Calculated properties

- ordered Sc1.5Ga0.5N (space group P63/mmc): DFT-r2SCAN G 101 GPa, elastic modulus 243 GPa
- Y5Co5Ga (space group Cmcm): DFT-r2SCAN magnetic moment 0.00 μB/atom
- YTa2N4 (space group Pnma), (1 0 1) facet: DFT-r2SCAN γ_surf 1.74 J/m2
- Ni3Pt4Zn (space group I4/mmm): DFT-r2SCAN incompressibility 219 GPa
- Sr8CeZr7O24 (space group P-1), (20-1) surface: DFT-r2SCAN γ_surf 1.20 J/m2
- Zr3CAs (space group Cmcm), (0 1 0) facet, slab: large: BEEF-vdW, on RPBE's structures BEEF-vdW hydrogen adsorption energy E_ads -0.96 eV
- Sc5Ge3 (space group P63/mcm), (10-10) facet: r2SCAN+rVV10 γ_surf 1.76 J/m2
- HfTaRe (space group Imma), (211) surface: DFT-r2SCAN γ_surf 3.08 J/m2
- Cu2SiTe2Se (space group Imm2), (010) surface, slab: large: DFT-r2SCAN oxygen adsorption energy calculated with the r²SCAN functional 0.19 eV
- CaGdZn4 (space group Imm2): DFT-r2SCAN ρ 6.24 g/cm3, energy above the convex hull of competing phases 3 meV/atom, E_coh 2.35 eV per atom, DOS at the Fermi level 0.60 per eV per atom
- ZnSbO3 (space group R3): r2SCAN+rVV10 ρ 6.67 g/cm3, energy above the convex hull of competing phases 163 meV/atom, E_coh 4.06 eV per atom
- UNi4Cu (space group F-43m): DFT-r2SCAN ρ 11.45 g/cm3, energy above the convex hull of competing phases -13 meV/atom, E_coh 4.87 eV per atom, DOS at the Fermi level 0.56 per eV per atom